Q: What does DFT-PBEsol give for ZnO (P42/mnm)?
A: The elastic constant C33 is 232.2 GPa and the elastic constant C44 is 31.16 GPa.

Q: What does r²SCAN+rVV10 give for HfTe2 (P63mc)?
A: The elastic constant C33 is 33.12 GPa, the elastic constant C44 is 8.32 GPa and the Poisson's ratio (Hill average) is 0.233.